DFT results

monoclinic HfO2(010) between Pt(111) electrodes, model's only Pt atom bonded to nine Pt and two Hf in the electrode in a stack
functional: PBEsol on r2SCAN geometries
remark: atoms' shifts narrowly missed their lab check; one small model of the interface
initial-state ΔE_B(Pt 4f) relative to the mean E_B inside the electrode: -0.53 eV